First-principles data

DFT (PBEsol) predicts that a Ge_Al center in cubic AlSb (charge +1) (remark: its small supercell probably lowers the symmetry) has a Ge self-force constant along the softest principal axis of 8.7 eV/Å², an on-site IFC of Ge (intermediate axis) of 8.8 eV/Å² and an on-site force constant of Ge along the stiffest direction of 8.8 eV/Å².